DFT results

Calculations on a (11-20)-oriented surface of ZrPdAg (P6₃/mmc, no. 194) (d_slab = 9.4 Å) with PET-OMAD-S (machine-learned potential) yield a surface energy per unit area of 1.37 J/m^2.